HgCu$_{2}$O$_{4}$ (P$\bar{1}$) by r²SCAN => density 7.07 g/cm³, energy above competing phases 79 meV/atom, cohesive energy 3.29 eV/atom
YC (yttrium monocarbide) (C2/m) by r²SCAN => density 4.62 g/cm³, energy above competing phases 106 meV/atom, cohesive energy 6.22 eV/atom, states at Fermi level 0.47 per eV per atom
LiLa3MnO7 (P21/m) by r2SCAN+U => density 6.58 g/cm³, energy above competing phases -27 meV/atom
Sn$_{6}$PdSr$_{2}$ (Cmce) by r²SCAN => density 6.42 g/cm³, energy above competing phases 9 meV/atom, cohesive energy 3.55 eV/atom, states at Fermi level 0.30 per eV per atom
PdZn$_{23}$Cd$_{8}$Te$_{32}$ (P$\bar{4}$2m) by r2SCAN+rVV10 => density 5.77 g/cm³, energy above competing phases 34 meV/atom, cohesive energy 2.58 eV/atom, states at Fermi level 0.00 per eV per atom
HfCaSb$_{2}$ (R$\bar{3}$m) by r²SCAN => density 6.85 g/cm³, energy above competing phases -50 meV/atom, cohesive energy 4.30 eV/atom, states at Fermi level 0.18 per eV per atom
WNi6Zn (P4/mmm) by r²SCAN => density 11.08 g/cm³, energy above competing phases -20 meV/atom, cohesive energy 4.80 eV/atom, states at Fermi level 0.14 per eV per atom
Y$_{15}$VO$_{32}$ (Cm) by r²SCAN => density 5.19 g/cm³, energy above competing phases 97 meV/atom, cohesive energy 6.42 eV/atom
Ca16LaZr15O48 (P-1) by r2SCAN0 => density 4.68 g/cm³, energy above competing phases 40 meV/atom
NiP (Cmc21) by r²SCAN => density 6.08 g/cm³, energy above competing phases 45 meV/atom, cohesive energy 4.45 eV/atom, states at Fermi level 0.37 per eV per atom
tetragonal tungsten disilicide by PBEsol => density 9.94 g/cm³, energy above competing phases -143 meV/atom, states at Fermi level 0.07 per eV per atom [experimental value: density 9.87 g/cm³ (C11b)]
Ba12La8Ti7SnNb8O60 (P3m1) by r²SCAN => density 6.30 g/cm³, energy above competing phases 32 meV/atom, cohesive energy 6.60 eV/atom
Na2Si2O5 (Pna21) by r²SCAN => density 2.60 g/cm³, energy above competing phases -9 meV/atom, cohesive energy 5.58 eV/atom [experimental value: Na2Si2O5 (amorphous): density 2.49 g/cm³]
cubic zirconia (Fm$\bar{3}$m) by r2SCAN+rVV10 => density 6.25 g/cm³, energy above competing phases 46 meV/atom, cohesive energy 7.63 eV/atom [experimental value: density 5.89 g/cm³ (cubic, single crystal); ZrO2 (phase not stated): cohesive energy 7.7 eV per atom (heat of atomization, solid oxide)]
TiZr$_{2}$N$_{2}$ (Immm) by r²SCAN => density 6.41 g/cm³, energy above competing phases 102 meV/atom, cohesive energy 6.67 eV/atom, states at Fermi level 0.50 per eV per atom
Sc2RuIn (P4/mmm) by r²SCAN => density 6.57 g/cm³, energy above competing phases -30 meV/atom, cohesive energy 4.84 eV/atom, states at Fermi level 0.31 per eV per atom
Sc4AsTe3 (P63/mmc) by r2SCAN+rVV10 => density 5.53 g/cm³, energy above competing phases 3 meV/atom, cohesive energy 4.89 eV/atom, states at Fermi level 0.55 per eV per atom
HgSm$_{2}$O$_{4}$ (C2/m) by r²SCAN => density 8.39 g/cm³, energy above competing phases -56 meV/atom
Sc11Ga20TcO48 (P1, triclinic) by r²SCAN => density 5.35 g/cm³, cohesive energy 5.65 eV/atom
Mn5Si3O12 (I41/a) by r2SCAN+U => density 4.41 g/cm³, energy above competing phases 40 meV/atom
Ti$_{6}$O (P$\bar{3}$1c), nonmagnetic calculation by r²SCAN => density 4.73 g/cm³, cohesive energy 5.31 eV/atom, states at Fermi level 0.529 per eV per atom
InHf$_{2}$N (P6$_{3}$/mmc) by r²SCAN => density 12.07 g/cm³, energy above competing phases -27 meV/atom, cohesive energy 6.17 eV/atom, states at Fermi level 0.36 per eV per atom
Sc$_{2}$Ba$_{2}$O$_{5}$ (Ima2) by r2SCAN+rVV10 => density 5.08 g/cm³, energy above competing phases 41 meV/atom, cohesive energy 6.48 eV/atom
MoInO$_{4}$ (Cmmm) by r²SCAN => density 6.32 g/cm³, energy above competing phases 47 meV/atom, cohesive energy 5.19 eV/atom
Cu$_{2}$KAsS$_{3}$ (P$\bar{1}$) by r²SCAN => density 3.89 g/cm³, energy above competing phases 12 meV/atom, cohesive energy 3.47 eV/atom
SnPt$_{7}$Sb$_{2}$ (I4/mmm) by r²SCAN => density 15.83 g/cm³, energy above competing phases 15 meV/atom, cohesive energy 5.13 eV/atom, states at Fermi level 0.21 per eV per atom
ZnBeTa (Imma) by r²SCAN => density 10.87 g/cm³, energy above competing phases 36 meV/atom, cohesive energy 4.58 eV/atom, states at Fermi level 0.35 per eV per atom
Zr$_{5}$As$_{2}$Te$_{4}$ (C2/m) by r2SCAN+rVV10 => density 6.80 g/cm³, energy above competing phases -7 meV/atom, cohesive energy 5.37 eV/atom, states at Fermi level 0.57 per eV per atom
MoO$_{5}$S (P4/n) by HSE06 => density 4.32 g/cm³, energy above competing phases 43 meV/atom
Ni$_{2}$SiAs (Pbca) by r²SCAN => density 6.96 g/cm³, energy above competing phases 46 meV/atom, cohesive energy 4.59 eV/atom, states at Fermi level 0.36 per eV per atom
kesterite copper zinc silicon sulfide (I$\bar{4}$) by r²SCAN => density 4.04 g/cm³, cohesive energy 3.90 eV/atom [experimental value: Cu2ZnSiS4 (orthorhombic wurtz-stannite, Pmn21): density 3.97 g/cm³ (calculated from X-ray cell)]
Na2Te2O7 (Imma) by r2SCAN+rVV10 => density 5.06 g/cm³, energy above competing phases -52 meV/atom, cohesive energy 3.91 eV/atom